Simulation summary

Q: What does rev-vdW-DF2//r²SCAN+rVV10 give for the reaction BuSH → SBu* + H* (by S-H scission; BuSH = butanethiol) on Co (0001), bare (surface cell area 0.84 nm²) (remark: not checked against measurements)?
A: The reaction energy from the separated reactants to the adsorbed products is -2.42 eV.

Q: What does PBEsol on r²SCAN geometries give for a W_{Si} center in titanium disilicide (TiSi2) [Fddd] (remark: not checked against measurements)?
A: The defect formation energy of dissolved W, chemical potentials fixed by bulk W and bulk Si is 2.19 eV.

Task: estimate the RPBE ΔSCF on r²SCAN+rVV10 geometries result for an O atom (in MoO2; bonded to Mo, and to Ir of the surface) of the adsorbed product of the step MoO2Cl* → MoO2* + Cl* (earlier: MoO2Cl2 dissociates at its bond to Cl) on bare (111)-oriented iridium surface (at a coverage of 0.98/nm²) (remark: its lab check passed, but had no case like this; the product may have lower forms).
Answer: O 1s core-level binding energy relative to EF (calibrated against one experimental peak) 529.58 eV

Task: estimate the GGA-PBEsol result for the band of the symmetric C-H stretch of CH3 bonded to Si (3 modes per cell) at the reacting site after the step O-H* + SiMe3(OEt) → O-SiMe3* + EtOH on amorphous SiO2 with 4.1 OH/nm² (1.5 nm² surface cell) (remark: one small patch, and a learned potential made the glass; the product may have lower forms).
Answer: mean bond length ⟨r⟩ of the stretching bonds 1.104 Å

Task: estimate the GGA-PBEsol result for BaTiO3 crystallized in a perovskite lattice (fully strained (001)-oriented film on SrRuO3, P4mm symmetry, pseudocubic axes a ≤ b) (remark: not checked against measurements).
Answer: lattice parameter a 3.900 Å, cell parameter along the b axis 3.900 Å, lattice constant c 4.132 Å, Vf.u. 62.85 Å³ and mean bridging-anion bond angle between neighbouring octahedra 172.9 degrees

Task: estimate the PBE0-D3(BJ)/SMD//B3LYP-D4 result for HF-mediated Si–N bond breaking with H3O⁺ participation in the Si(NHSiH3)2F-NHSiH3 cluster model of SiN_x in aqueous media (extra explicit H2O: 3, etchant: 1 mol/L, preassociated, mechanism: associative) (remark: this method missed its lab check).
Answer: Gibbs free energy of TS3 (Si-O bond formation) relative to the separated reactants at 25 °C -3.6 kJ mol⁻¹, Gibbs free energy of the fourth intermediate (adduct) relative to the separated reactants at 25 °C -40.7 kJ mol⁻¹, free energy of intermediate 5 (adduct) at 25 °C with respect to the separated reactants -27.5 kJ mol⁻¹, Gibbs free energy of the fifth transition state (2 H transfers) relative to the separated reactants at 25 °C -22.3 kJ mol⁻¹, ΔG(INT6) vs. separated reactants (adduct, 25 °C) -66.6 kJ mol⁻¹ and relative free energy of TS6 (Si-N scission, 25 °C, isolated reactants = 0) -27.9 kJ mol⁻¹

Task: estimate the r²SCAN + transition-state theory with r²SCAN vibrations result for iridium monosilicide (IrSi) [Pnma] (no deviation from stoichiometry) (remark: this method missed its lab check on diffusion in compounds; the perfect crystal would probably distort at 0 K; a lower path may exist; the crystal distorts easily, so it may depend on the cell; may not be converged with the cell's size).
Answer: local Arrhenius slope at 300 °C, as an activation energy, of the net-transport (not tracer) diffusivity of Si in the a direction 3.42 eV, log10 of the mass-transport (non-tracer) diffusion coefficient of Si along the a axis in cm²/s at 100 °C -50.5, log10 of the mass-transport (non-tracer) diffusion coefficient of Si along the a axis in cm²/s at 300 °C -34.3, log10 of the mass-transport (non-tracer) diffusion coefficient of Si along the a axis in cm²/s at 400 °C -29.9, D0 of Si along the a axis for net transport (not tracer diffusion) 6e-05 cm²/s and activation volume for net-transport (non-tracer) diffusion of Si along the a axis 1.04 atomic volumes

Task: estimate the ωB97M-V//r²SCAN+rVV10 with a CCSD(T) cluster correction result for the etch step (*Si)2(*SiH)SiF + HF(g) + HF(g) → (*Si)2SiF2 + *SiH2 + HF(g) (HF breaking the Si-Si dimer bond, with a second HF as the proton's relay) on Si(100)-(2×1), with one H on each dimer atom (1.18 nm² cell) (remark: not checked against measurements).
Answer: pre-reaction coadsorption energy of both molecules, negative when bound -0.62 eV

Task: estimate the PBEsol (partly with r²SCAN force constants) + T-matrix and Boltzmann transport result for a Co_{Si} center in 4H-carborundum (4H polytype, hexagonal silicon site, q = -2, 3 unpaired spins, without phonon-carrier scattering, defect density 1e20 cm⁻³, orientation-averaged) (remark: the same calculation in r2SCAN missed its lab check on dopants that give free carriers; the defect's scattering is probably a little low; leaves out scattering by the defect's spin or reorientation; from a small supercell, whose images affect the defect strongly).
Answer: relative decrease in lattice thermal conductivity κL at 300 K 53 % and 1/κ_defective − 1/κ_pristine at 300 K 2.7 m K/kW

Task: estimate the ωB97M-V/C-PCM//B3LYP-D4 result for hydrolytic B-O cleavage of B(OH)F-OSi(OH)3 (a cluster representing borosilicate glass) by aqueous acid (H3O⁺) (plus 3 explicit H2O, etchant conc. 1 M, proceeding associatively) (remark: this method missed its lab check; probably too high, as the hydronium must stay beside the bond).
Answer: G(product complex) − G(separated reactants) at 25 °C 43.5 kJ mol⁻¹

Task: estimate the DD-r²SCAN result for a Rh_{i} center in α-aluminum(III) oxide (spin magnetic moments of 1 and 0 μB in charge states 0 and -1, respectively) (remark: one vibration describes it poorly; such values missed their lab check).
Answer: Huang–Rhys factor for lattice relaxation after the charge-state change -1 → 0, evaluated in charge state 0 83, effective mode energy in charge state 0, one-dimensional 0/-1 configuration coordinate 23 meV, Huang–Rhys factor for lattice relaxation after the charge-state change 0 → -1, evaluated in charge state -1 58, effective mode energy in charge state -1, one-dimensional 0/-1 configuration coordinate 29 meV, 0 K emission peak width (FWHM) for capture of a CBM electron by the 0 charge state 0.50 eV and emission FWHM at 0 K for hole capture in charge state -1 0.56 eV

Q: What does rev-vdW-DF2 give for CH3N(CH3)CH2CHN(CH2)CH3 adspecies on the Si termination of NiSi2(111)?
A: The total net Bader charge summed over the adsorbate atoms is -1.02 e, the work function shift on adsorption at 1 adsorbate per 1.15 nm² is -0.90 eV and the wavenumber of the stiffest harmonic adsorbate mode is 3013 cm-1.

Task: estimate the rev-vdW-DF2 result for SiClN(C(CH3)(NCH(CH3)2))(CH(CH3)2)* → SiN(C(CH3)(NCH(CH3)2))(CH(CH3)2)* + Cl* on the Ni/Si-terminated NiSi(111) surface (remark: not checked against measurements; the surface itself rearranges).
Answer: reaction energy relative to isolated adsorbed species, without coadsorbate interactions -0.84 eV

Task: estimate the PW6B95-D3(BJ)//ωB97X-D3(BJ) result for a reaction intermediate of MoF5 + Al(CH3)3 → Mo(CH3)F4 + Al(CH3)2F (ligand exchange, gas phase) (doublet, with both the old and the new bonds, off the path) (remark: not checked against measurements).
Answer: relative enthalpy at 298 K (vs. separated reactants) -144.9 kJ mol⁻¹

Q: What does ωB97M-V//ωB97X-D3(BJ) give for the gas-phase ion-pair formation e⁻ + IrO2(OH) → IrO(OH)⁺ + O⁻ + e⁻ (remark: not checked against measurements; unsure, as CCSD(T) disagrees)?
A: The Eth (thermochemical, 0 K) is 12.48 eV.

Q: What does RPBE ΔSCF on r²SCAN+rVV10 geometries give for an O atom (bonded to H and C, and to Mo of the surface) of intact adsorbed tBuCOOH on bare Mo(110) (coverage 0.89 per nm²) (remark: not checked against measurements)?
A: The core-level O 1s binding-energy shift (relative to O bonded to H and C in gaseous tBuCOOH, after adding the adsorbate-free surface's work function) is -1.85 eV.

Task: estimate the r²SCAN+rVV10//PBE0-D3(BJ) result for the gas-phase reaction Al(iPr-amd)(C2H5)2 → Al(CH3CH(CH3)NC(CH2)NCH(CH3)CH3)(C2H5) + C2H6 (iPr-amd: N,N'-diisopropylacetamidinate) (remark: not checked against measurements).
Answer: ΔHr(T = 298 K) 138.3 kJ mol⁻¹

Task: estimate the ωB97X-D3(BJ) result for gaseous InCl3(NH3) (name: amminetrichloroindium).
Answer: center–ligand internuclear distance R(In–Cl) 2.318 Å, In-N internuclear distance 2.275 Å, Cl-In-Cl bond angle 118 degrees and Cl–In–N angle 98 degrees

Q: What does PBE0-D3(BJ)/SMD//B3LYP-D4 give for the aqueous cleavage of the Ga-O bond of Ga(OH)2(H2O)-OZn(OH)(H2O)2 (a cluster model of an oxide of In, Ga, Zn or Sn, such as IGZO or ITO) by HF2⁻ (with 3 extra explicit water molecules and 1 M etchant, route where the new group first attaches to the metal) (remark: this method missed its lab check; the change with temperature is unreliable; the metal has fewer neighbors than in many solids, so may react far more easily than its film; the metal may hold too few waters; ωB97M-V's barriers on metals are below measured ones; forms with a further bridge, which can be much lower, were left out)?
A: The log10 of the reaction rate per bond in 1/s from the Eyring equation at 80 °C with 1 M etchant is 9.2.

Task: estimate the harmonic transition-state theory on optB88-vdW//rev-vdW-DF2 result for loss of one H atom from adsorbed C2H5 to the surface, forming C2H4* and H*, on Si-terminated CoSi2(111) (remark: the same calculation in rev-vdW-DF2 missed its lab check on barriers; the barrier may be too low, as DFT didn't follow the whole path).
Answer: log10(kf/s⁻¹) at 200 °C -1.6, log10(kf/s⁻¹) at 300 °C 0.8, log10(kf/s⁻¹) at 400 °C 2.4 and 300 °C reverse rate constant per site at unit coverages, log10(k/s⁻¹) 6.7

Task: estimate the B3LYP-D4/C-PCM result for the second transition state in the aqueous cleavage of the Si-O bond of SiF-O at a corner of the cage Si4O6, whose other corners bear H (a cluster model of SiO2) by F⁻ (3 further explicit waters, etchant at 1 mol/L, associative path; at this point: Si-O breaks).
Answer: distance between the central Si and the leaving O 2.358 Å and imaginary frequency (absolute value) 179 cm-1

Q: What does r²SCAN give for an In atom (bonded to 5 O; 3.63 Å from the defect) at an O vacancy holding two H (charge 0; as two H on metals; the missing O was bonded to 4 In; nearest metals In at 2.0 Å, In at 2.2 Å, In at 2.3 Å, In at 2.6 Å and In at 3.7 Å) in amorphous-phase In2O3 (remark: such values missed their lab check, which had only other elements; a learned potential made the glass)?
A: The ¹¹⁵In nuclear quadrupole coupling constant (C_Q) is -140 MHz and the asymmetry parameter of the nuclear quadrupole interaction is 0.36.

Task: estimate the optB88-vdW//r²SCAN+rVV10 result for H2O adsorbed on a full inhibitor layer of 3-hexyne (bound by hexyne + H* → C6H11*; 2.8 per nm²) on Cu2O(100) model of the Cu native oxide, with 5.6 bridging OH sites per nm² (surface cell area 1.43 nm²) (remark: r2SCAN+rVV10 missed its lab check on layers' densities and losses).
Answer: molecular adsorption energy (negative if bound) -0.53 eV

Task: estimate the ωB97M-V/C-PCM//B3LYP-D4 result for the aqueous cleavage of the Si-O bond of SiF3-OGe(OH)3 (a cluster model of SiGe's oxide) by HF (3 further explicit waters, etchant at 1 mol/L, associative path) (remark: this method missed its lab check; the change with temperature is unreliable).
Answer: log10 of the reaction rate per bond in 1/s from the Eyring equation at 80 °C with 1 M etchant 4.9

Q: What does one-shot HSE06 on r²SCAN+rVV10 orbitals and geometries give for a free-standing (010) film of 6 cation layers cut from monoclinic (P21/c) ZrO2 (with 1 × (O replaced by 2 Cl) on each face per 27 Å² cell) (remark: not checked against measurements; the k-mesh can miss a band edge)?
A: The electron affinity E_vac − EC (bulk EC, avg. of both faces) is 4.00 eV.

Q: What does r²SCAN molecular dynamics give for the recoil ejection of Cl from the surface of Cl-terminated Si0.5Ge0.5(100)-(2×1) (one Cl per dimer atom) (kick 50° from the outward normal at a random open azimuth to the Cl atom, which has 1 Cl-Ge bond to the surface and is outermost, 1.22 nm² cell at 0 K, one trajectory after a recoil of 5.251 eV)?
A: The strongest attractive force pulling the chlorine atom back towards the surface is 2.22 eV/Å, the outward normal displacement of Cl at peak force is 0.54 Å, the ejection angle from the surface normal as the Cl clears the surface is 53 degrees, the in-plane Ek of the Cl recoil as it escapes the surface is 0.63 eV, the substrate kinetic energy as the chlorine atom escapes from the surface is 0.33 eV and the largest displacement of any substrate atom when the chlorine atom breaks free of the surface is 1.26 Å.

Q: What does RPBE on rescaled r²SCAN geometries give for an unsupported (101) film with a thickness of 0.44 nm, made of titanium trialuminide (Al3Ti) [I4/mmm] (D022 structure, 5 atomic layers, both faces Al-terminated and cut 0.87 Å above the next Al layer) (remark: this method missed its lab check on elements' work functions)?
A: The workfunction ϕ is 3.91 eV.

Task: estimate the PBEsol on HSE06 geometries result for the model's only N atom bonded to two Al, one Ga and one H in the Al0.25Ga0.75N in a stack of Si3N4 on polar-face Al0.25Ga0.75N (remark: atoms' shifts narrowly missed their lab check; one small model of the interface).
Answer: initial-state N 1s binding-energy shift (relative to the mean line inside the Al0.25Ga0.75N) 0.21 eV

Task: estimate the harmonic transition-state theory on optB88-vdW//rev-vdW-DF2 result for the reaction ring-C6* → chain-C6* on Ru/Si-terminated CsCl-type RuSi(110) (chain-C6: a chain of bare carbon atoms, ring-C6: a ring of bare carbon atoms) (remark: the same calculation in rev-vdW-DF2 missed its lab check on barriers).
Answer: log10 kb(300 °C) in s⁻¹, backward reaction -2.7

Q: What does LAK on r²SCAN geometries give for a Ga atom (bonded to 4 O; 2.93 Å from the defect) at an O vacancy holding two H (charge 0; as two H on metals; the missing O was bonded to 2 In and 1 Ga; nearest metals In at 2.0 Å, Ga at 2.0 Å, In at 2.9 Å, Ga at 3.6 Å and Ga at 3.9 Å) in amorphous-phase InGaZnO4 (remark: such values missed their lab check; a learned potential made the glass; includes a lasting rearrangement of the glass)?
A: The ⁷¹Ga quadrupolar coupling constant C_Q is -10.1 MHz.

Q: What does optB88-vdW//r²SCAN+rVV10 give for the reaction [C5H14NSi]* + HfCpCl3 → Cl* + [C5H14NSi]Hf(C5H5)Cl2* (HfCpCl3 = trichloro(cyclopentadienyl)hafnium) at a full inhibitor layer of (dimethylamino)trimethylsilane (bound by SiMe3(NMe2) → SiC5H14N* + ½ H2; 1.9 per nm²) on bare Ru(0001) (1.57 nm² cell) (remark: not checked against measurements; an unconfirmed saddle)?
A: The transition-state energy relative to the separated reactants is 0.55 eV and the Ea from the adsorbed state is 1.19 eV.

Q: What does HSE give for a Ga atom (bonded to 3 O at 1.80 to 1.82 Å and 1 F at 1.88 Å; bonded to the added F; 3.3 Å into the amorphous InGaZnO4 from the interface) at an O vacancy with added F (charge +1; 2.6 Å into the amorphous InGaZnO4 from the interface) in a stack of a-HfO2 on a-InGaZnO4 (remark: one small model of the interface; includes a wider rearrangement of the stack)?
A: The ground-state intrinsic atomic orbital charge q_IAO of Ga is 1.16 e.